Calculated properties

Task: estimate the hybrid DFT (HSE06) result for 2H-PbI2 [P-3m1].
Answer: calculated VBM–CBM gap 2.93 eV
When it is measured, the band gap is 2.3 eV (hexagonal, 300 K, direct).

Q: What does DFT (r2SCAN) give for Ti3TaIr12 [P4/mmm, No. 123]?
A: The mean Bader basin volume V_Bader of Ti is 8.3 Å3, the mean Bader basin volume V_Bader of Ta is 10.9 Å3 and the mean Bader basin volume V_Bader of Ir is 16.2 Å3.

Task: estimate the DFT (r2SCAN) result for PbAlRuO6 [P-31c, No. 163].
Answer: calculated minimum vertical gap between the valence and conduction bands 0.73 eV and calculated band gap with SOC 0.69 eV

Task: estimate the r2SCAN+rVV10 shifted to the HSE06 gap result for C12H28Cl2CuN4O10 [P-1, No. 2].
Answer: refractive index for 589 nm light polarised at an angle of 23° to the a-axis 1.62, principal refractive index at 589 nm (38° from b) 1.63 and n at 589 nm along the indicatrix axis 42° from the crystallographic c axis 1.66